Calculated properties

compound & space group & system & method & remark & result \\
\hline
F-43m InAs host with germanium incorporated at 1.56% of the arsenic lattice positions (2.8×10²⁰ cm⁻³) & - & periodic array of neutral dopants, at the undoped r2SCAN+rVV10 lattice, no spin-orbit coupling & LAK on r2SCAN geometries & not checked against measurements & band velocity at E_F normalised to the undoped value after correction for band folding by the dopant array 0.93; Bloch character of the unfolded band at the Fermi energy 81 %; germanium admixture in the band at the Fermi energy 7.2 %; replaced-atom character of the undoped band at the Fermi surface 1.1 % \\
Ti2AlN & P63/mmc & H migration by the interstitial mechanism, no tunneling, in the slowest direction, along [001] & r2SCAN+rVV10 + harmonic transition-state theory on rescaled r2SCAN geometries and vibrations & not checked against measurements & log10 of the diffusion coefficient in m²/s at 100 °C -46.9; log10 of the diffusion coefficient in m²/s at 400 °C -28.2; log10 of the diffusion coefficient in m²/s at 800 °C -19.6; activation energy for diffusion from the Arrhenius slope at 400 °C 3.09 eV; log10 of the diffusion pre-exponential factor D_0 (m²/s) at 400 °C -5.1 \\
t-ZrO₂ (001) slab in vacuum (P42/nmc, 8 cation layers) & - & indexed on a 3.6 × 3.6 × 5.2 Å cell, in-plane lattice relaxed, with areas as cut, bare & r2SCAN+rVV10 & not checked against measurements & energy of the parent bulk crystal relative to the bulk monoclinic (P21/c) phase 60.9 meV per cation \\
adsorbate-free Al(111) & - & surface Al atom (bonded to 9 Al, and to Si of the adsorbate; 0.2 Å above the adsorbate-free surface's top heavy atom) beside intact adsorbed SiH2Cl2, coverage 0.91 per nm² & r2SCAN ΔSCF on r2SCAN+rVV10 geometries & its lab check passed, but had no case like this; partly dissociated, with a bond stretched by over 18%; at best metastable, as a reacted form is lower & Al 2p3/2 core-level binding energy relative to E_F (calibrated against one experimental peak) 72.58 eV; Al 2p3/2 CLS relative to the substrate component -0.07 eV; Al 2p3/2 initial-state shift vs. the substrate line -0.07 eV; Al 2p3/2 final-state shift vs. the substrate line 0.00 eV \\